DFT results

MgSc2Pd4Sn in R-3m, (11-20) surface, 9.1 Å film by GGA-PBEsol => D(E) averaged from about 0.2 eV below to about 0.2 eV above EF 0.512 states/eV per atom
niobia in P-1, No. 2, Co_Nb, 1 out of 8 by r²SCAN => energy of substitution 9.1 eV